Calculated properties

Formula & Space group & Theory & Mean atomic volume [Å³/atom] \\
\hline
Ti2N2O & I4/mmm & PBEsol+U & 14.7 \\